Within PBEsol ΔSCF on r2SCAN+rVV10 geometries, an S atom (bonded to 4 F) of intact adsorbed SF4 on HfO₂ (amorphous, 6.7 surface OH per nm²) (coverage 0.84 per nm²) (remark: not checked against measurements; one small patch, and a learned potential made the glass; less sure, as electrons probably drifted into a level that the hole pulls down) is found to have a S 2p3/2 chemical shift referenced to the sulfur atom bonded to 4 F in the free SF₄ molecule of -2.59 eV.
An S atom (bonded to C and Si of the surface) of reacted atomic S (turned into CH3S (with CH3 from the slab, on Si)) on (101) face of alpha-cristobalite SiO₂ with 2.4 O-bound trimethylsilyl groups and 2.4 OH groups per square nanometre (coverage 0.61 per nm²) was studied in HSE06 ΔSCF on r2SCAN+rVV10 geometries (remark: not checked against measurements; one of several forms of this termination; other products may be lower), where its S 2p3/2 chemical shift referenced to the sulfur atom bonded to 2 H in the free H₂S molecule equals -2.99 eV.